Calculated properties

crystal & symmetry & functional & remark & result \\
\hline
M-type LuTaO4 & C2/c & r²SCAN & without LO-TO splitting & highest zone-center phonon frequency 824 cm-1 \\
GaIn$_{2}$Pt$_{2}$Pd & Cmmm & r2SCAN+rVV10 & - & net magnetic moment 0.00 μB/atom \\
SnPb$_{3}$Se$_{3}$I$_{2}$ & R3m & r2SCAN+rVV10 & - & mean electron effective mass 0.36 m_e \\
ZrNa$_{2}$Br$_{6}$ & P$\bar{3}$1m & rev-vdW-DF2 & - & formation energy -1.48 eV/atom \\